Calculations on an O atom (bonded to 3 In; 3.00 Å from the defect) (the higher in coupling of 2 such) at an O vacancy (charge 0; the missing O was bonded to 3 In and 1 Zn; nearest metals Zn at 1.6 Å, In at 2.0 Å, In at 2.2 Å, In at 2.4 Å and In at 3.6 Å) in amorphous In-Ga-Zn-O (In:Ga:Zn = 5:1:3) with LAK on r²SCAN geometries (remark: such values missed their lab check; a learned potential made the glass; it may ionize in a larger cell) yield a quadrupole coupling C_Q of ¹⁷O of 4.25 MHz.